First-principles data

crystal, system, functional, remark, isotropic ²⁷Al hyperfine coupling a [MHz], axial ²⁷Al hyperfine coupling b (A∥ = a + 2b) [MHz]
wurtzite aluminum nitride, "substitutional zinc on the aluminum site complexed with substitutional zirconium on the aluminum site (Zn(Al)–Zr(Al)), charge -1, spin 1/2, about Cs symmetry, nucleus: Al with 4 N at 1.82 to 1.90 Å, 3.14 Å from the atom with the most spin, mean of 2 alike", r2SCAN on HSE06 geometries, the isotropic part lacks core polarization, 5.62, 0.94
corundum (alumina), "substitutional hafnium on the aluminum site complexed with a missing oxygen atom (Hf(Al)–v(O)), charge -1, spin 1, about C1 symmetry, nucleus: Al with 5 O at 1.88 to 2.02 Å, 3.02 Å from the atom with the most spin", HSE, the ground state is unsure; the isotropic part lacks core polarization, 67.0, 3.97